First-principles data

Formula & Space group & Functional & Heat of formation [eV atom⁻¹] \\
\hline
HfZr$_2$TiPt$_4$ & Pm & r2SCAN meta-GGA & -1.13 \\
LaHgGaTiO$_6$ & Pc & r2SCANh & -2.56 \\